DFT results

DFT-PBE gives the (100) face of MgSiO3 (magnesium metasilicate) (C2/m, no. 12) (15.6 Å thick film) an ionization potential of 6.55 eV.
PET-MAD-S 1.6+D3(BJ) (machine-learned potential) gives As1 S12 Sb7 (Pm, no. 6) a volume of 24.2 Å³ per atom.
DFT-PBEsol gives Cd_Ag (site 1 of 2) in Ag2 Br1 I1 O8 (I-4, no. 82) (25% Cd substitution) a calculated gap between filled and empty levels of 0.000 eV.
DFT-PBEsol predicts that CdZn3S4 (Amm2) has a highest zone-centre vibration of the computed cell of 346.7 cm⁻¹.
DFT-r2SCAN predicts that N_O in corundum-type indium sesquioxide (R-3c, no. 167) (16.7% N substitution) has a calculated widest gap near the Fermi level of 0.973 eV and a calculated gap between filled and empty levels of 0.973 eV. Measurements on undoped In2O3 (corundum (α), R-3c) find an optical gap of 3.7 eV.
DFT-PBEsol predicts that La1 Nb1 O8 Ta1 Y1 (P2, no. 3) has a volume of 12.8 Å³ per atom.
MACE-MPA-0+D3(BJ) (machine-learned potential) predicts that Al1 In1 Mg1 O4 (R3m, no. 160) has a formation energy of -2.63 eV per atom.
PBE0@PBE gives a sheet of Sb2Te3 an ionization potential of 5.52 eV.